Calculated properties

near-interface H interstitial in SiO$_2$/Si(111), 0.8 Å deep in the Si from interface 1, bonds to 2 Si at charge +1 vs. 1 Si at charge -1 / hybrid DFT (HSE06) (remark: one site in one model; a metastable level; this method missed its lab check) / (+1/0) charge transition level above the Si VBM 1.06 eV / CTL (+1/0) depth below the Si CBM 0.07 eV / +1/0 CTL referenced to the VBM of amorphous SiO$_2$ 4.56 eV / CTL (+1/0) depth below the a-SiO$_2$ CBM 2.92 eV